formula; symmetry; system; theory; remark; result
SiCl2F2 adsorbed on Si-terminated ZrSi2(021) (axes c < a < b); -; -; RPBE//rev-vdW-DF2; the same calculation in rev-vdW-DF2 missed its lab check; "adsorption energy (negative if bound) 0.17 eV; formation energy (against HF(g), SiH4(g), HCl(g) and H2(g)) -3.51 eV"
Pca2₁ Hf0.5Zr0.5O2 with La on 12.5% and Mo on 6.25% of the cation sites; -; relaxed lattice parameters and positions (zero stress), one Hf13Zr13La4Mo2O64 SQS, no configurational averaging; DFT-HSE06; "not checked against measurements; the polar phase is strongly distorted"; theoretical band gap (counting any defect levels) 3.43 eV
an As dangling bond (backed by one Al, one Ga and one In) near the interface of Al2O3 on As-terminated In0.5Ga0.5As(001); -; 1.1 Å into the In0.5Ga0.5As from interface 1, the upper As-terminated (001) face of In0.5Ga0.5As against Al2O3, total charge 0, reaction: among the atoms of As• + NH3, a step that breaks As-As and N-H and forms As-H and As-N; RPBE; "one path at one site in one model; a more direct path may be much lower; not checked against measurements"; energy of the transition state relative to the neutral dangling bond alone and NH3 in the gas 1.56 eV
Hf1 O4 Zr1; Pc; complex of a La-on-Hf substitution and a Si-on-Hf substitution (La_Hf–Si_Hf), polar orthorhombic phase, Hf and Zr in alternate (001) planes, charge 0, spin 1/2, about C1 symmetry, nucleus: O with 1 O at 2.09 Å, 1 Hf at 2.14 Å and 2 Zr at 2.17 to 2.26 Å, with the most spin; DD-PBE0 on HSE06 geometries; a lower, rearranged state exists; "isotropic ¹⁷O hyperfine coupling a -69.3 MHz; axial ¹⁷O hyperfine coupling b (A∥ = a + 2b) -98.0 MHz; quadrupole coupling eQVzz/h of ¹⁷O -10.0 MHz; net spin on the atom (in its Voronoi cell) 0.616 electrons"
hydroxylated wurtzite ZnO(10-10), with 3.0 terminal OH, 3.0 bridging OH and 3.0 H2O per nm²; -; etch step *Zn + *OH + HBr(g) → *Zn-Br + H2O(g) (HBr turning OH into H2O), 1.34 nm² surface cell; RPBE//r2SCAN+rVV10; not checked against measurements; "reaction energy (from the separated reactants to the separated products) -0.91 eV; reaction energy (from the separated reactants to the adsorbed products, before desorption) -0.96 eV; desorption energy of the gaseous product 0.05 eV"
the gas-phase dissociation IrMe(CO)3 → IrMe(CO)2 + CO; -; -; CCSD(T)//ωB97X-D3(BJ); not checked against measurements; bond dissociation energy at 0 K 1.82 eV
amorphous form of Ga2O3; -; "Ga atom (neighbours O at 1.90, 1.93 and 1.99 Å; H at 1.51 Å; nearest metal Ga at 2.94 Å; 1.51 Å from the defect) at an O vacancy holding one H (charge +1; as H on metal; the missing O was bonded to 3 Ga; nearest metals Ga at 1.6 Å, Ga at 2.8 Å, Ga at 3.0 Å, Ga at 3.1 Å and Ga at 3.3 Å)"; DFT-r2SCAN; "such values missed their lab check; a learned potential made the glass; the sign means little, as η is near 1"; "quadrupole coupling C_Q of ⁷¹Ga 41.3 MHz; field-gradient asymmetry η 0.92"
gas-phase dissociative electron attachment e⁻ + ScCl2(NEt2) → ScCl(NEt2) + Cl⁻; -; -; ωB97M-V//ωB97X-D3(BJ); not checked against measurements; thermochemical threshold energy at 0 K 1.72 eV
aqueous Hf–N bond scission via acid hydrolysis with H3O⁺ in a HfF3-NH2 cluster representing the oxidized surface of hafnium nitride; -; 3 additional explicit water molecules, 1 M etchant, hydrolysis; PBE0-D3(BJ)/SMD//B3LYP-D4; "this method missed its lab check; the change with temperature is unreliable; the metal has fewer neighbors than in many solids, so may react far more easily than its film; the metal may hold too few waters; ωB97M-V's barriers on metals are below measured ones"; "log10 of the Eyring rate per bond in s⁻¹ (80 °C, 1 mol/L of etchant) 5.3; log10 of the Eyring rate per bond in s⁻¹ (160 °C, 1 mol/L of etchant) 6.8"
CoSi2(111) (Si/Co/Si trilayer termination) + 3.6 F/nm² (adsorbed on the bare surface); -; removal of one surface atom as SiF4(g), 1.10 nm² surface cell; r2SCAN+rVV10; "not checked against measurements; an upper bound"; removal energy (at the easiest site found, with any ligands taken from the surface) 2.21 eV
gaseous SiF(NH2); -; name: amidofluorosilicon; binary-encounter-Bethe (BEB) theory on G0W0 levels//ωB97X-D3(BJ); not checked against measurements; electron energy at the peak of the ionization cross section 79 eV
(0001) surface of β-Si3N4 bearing 6.0 NH2 and 6.0 NH per square nanometer; -; "band of the rock of NH2 bonded to two Si (one mode per cell) at the reacting site after the step N-MoF5* + N2H4 → N-MoF4(NHNH2)* + HF (earlier: MoF6 binds at N-H and loses F as HF; one surface proton had also moved), cell area 1.5 nm²"; DFT-PBEsol; "not checked against measurements; the product may have lower forms; less sure, as it couples to atoms that were held"; infrared intensity (per cell, field normal to the surface) 9.0 km/mol
amorphous InGaZnO_x (In/Ga/Zn molar ratio 2/1/3); -; "Zn atom (bonded to 4 O; 2.76 Å from the defect) at an O vacancy holding one H (charge -1; as H on metal; the missing O was bonded to 2 In and 2 Zn; nearest metals In at 2.2 Å, In at 2.3 Å, Zn at 2.4 Å, Ga at 2.9 Å and Zn at 3.0 Å)"; DFT-r2SCAN; "such values missed their lab check; a learned potential made the glass; it may ionize in a larger cell; metals trap two of the electrons, and in HSE06 such forms are almost never as stable as charge +1"; "quadrupole coupling C_Q of ⁶⁷Zn 16.6 MHz; field-gradient asymmetry η 0.57"
zinc blende ZnSe; F-43m; selenium–zinc divacancy (V_Se–V_Zn), global-minimum configuration found for each charge state; DD-r2SCAN; not checked against measurements; "transition level above valence band (0/-2) 2.22 eV; pressure coefficient of the transition level's height above the valence band (0/-2) -129 meV/GPa; pressure coefficient of the transition level's depth below the conduction band (0/-2) 199 meV/GPa"
4H-SiC; P63mc; Al on Si's site next to B on Si's site, 4H polytype, charge -1, spin 1/2, on the hexagonal site of Si and the quasi-cubic site of Si, about Cs symmetry, nucleus: Si with 4 C at 1.86 to 1.89 Å, 1.86 Å from the atom with the most spin; DD-PBE0 on HSE06 geometries; -; net spin on the atom (in its Voronoi cell) 0.008 electrons
bare (0001)-oriented Ru; -; band of the C-O stretch of CO bonded to Ru (one mode per cell) at the reacting site after the step CoCp(CO)2 → Co(C5H5)(CO)* + CO*, cell area 1.0 nm²; rev-vdW-DF2; the product may have lower forms; mean length of the stretching bonds 1.166 Å
amorphous In-Zn-O with In:Zn = 1:5; -; "O atom (bonded to 2 In and 2 Zn; 3.54 Å from the defect) at interstitial H (charge -1; as H on metal; nearest metals Zn at 1.6 Å, Zn at 1.8 Å, Zn at 2.2 Å, Zn at 3.3 Å and Zn at 3.3 Å)"; LAK on r2SCAN geometries; "such values missed their lab check; a learned potential made the glass; usually not the lowest form at this charge; includes a lasting rearrangement of the glass"; quadrupole coupling C_Q of ¹⁷O -2.50 MHz
clean GaN(10-10) surface; -; ordered monolayer of the phosphonic acid C12H24F3O3P (R-PO(OH)2 → RPO3H* + H*, R = 12,12,12-trifluorododecyl, H* on a surface anion), packing density 2.43 molecules/nm², 2 per supercell; BEEF-vdW on rev-vdW-DF2 geometries; "not checked against measurements; protons moved, so the layer isn't quite the equation's product"; reaction energy per molecule (from the uncoated surface and the gas, negative if favourable) -5.64 eV
amorphous InGaZnO4 with a surface OH density of 6.9 nm⁻²; -; "band of the bend of OH bonded to Ga and In (mixed with the bend of OH bonded to Ga; the lower in wavenumber of 2 such; one mode per cell) at the reacting site after the step O-AlCl2* + H2O → O-AlCl(OH)* + HCl (earlier: AlCl3 monomer binds at O-H and loses Cl as HCl), cell area 1.2 nm²"; r2SCAN+rVV10; "not checked against measurements; one small patch, and a learned potential made the glass; noisy force constants; the product may have lower forms"; infrared intensity (per cell, field normal to the surface) 0.6 km/mol
Al1 Ga3 P4; P-43m; Si-on-P substitution (Si_P), atomically ordered alloy, each species in equilibrium with its pure elemental phase; DFT-HSE06; not checked against measurements; "formation energy with Fermi level in mid gap 1.81 eV; most stable charge with Fermi level in mid gap -1 e; formation energy with Fermi level at valence band top (charge -1) 2.96 eV"
B-precovered Mo(321) (16.2 B per nm²) with adsorbed MoO2Cl2; -; surface cell area 1.11 nm²; r2SCAN+rVV10//rev-vdW-DF2; "the same calculation in rev-vdW-DF2 missed its lab check on clean surfaces; it may split as it lands; an adsorbed state may be short-lived; the search may have missed a lower arrangement of the layer"; change in adsorption energy from the clean surface (positive if weaker) 3.21 eV
anatase TiO2; I41/amd; Fe on Ti's site, net spin 4 μB at charge +2 and 3 μB at charge +1; HSE06 + one-dimensional multiphonon theory; "the same atoms are lower as another defect; the spin is unsure; the carrier changes its orbital on the way; the host also self-traps holes; from an extrapolated curve; such values missed their lab check badly, and real capture can be far faster"; "direct multiphonon capture cross-section at 300 K (hole capture at charge +1) 1.8e-15 cm²; direct multiphonon capture cross-section at 150 K (hole capture at charge +1) 1.2e-15 cm²; direct multiphonon capture cross-section at 450 K (hole capture at charge +1) 2e-15 cm²; direct multiphonon capture coefficient at 300 K (hole capture at charge +1) 1.7e-08 cm³/s; activation energy of the capture cross-section near 300 K (hole capture at charge +1) 0.01 eV"
alpha-cristobalite SiO2 (101) surface carrying 4.9 × 10¹⁴ single silanols/cm²; -; "band of the antisymmetric C-H stretch of CH3 bonded to N (the lower in wavenumber of 2 such; 6 modes per cell) at the reacting site after the step O-H* + HfCp(NMe2)3 → O-Hf(NMe2)3* + CpH, cell area 1.6 nm²"; DFT-PBEsol; the product may have lower forms; mean length of the stretching bonds 1.111 Å
bare α-Al2O3(0001); -; reaction Ta(NtBu)(NEt2)3 → Ta(NtBu)(NEt2)2* + NEt2* (dissociative adsorption), 1.37 nm² supercell; HSE06-D3(BJ)//r2SCAN+rVV10; r2SCAN+rVV10 missed its lab check on barriers; "activation barrier (from the adsorbed state) 0.66 eV; transition-state energy (relative to the separated reactants) -3.87 eV; reverse barrier 0.10 eV"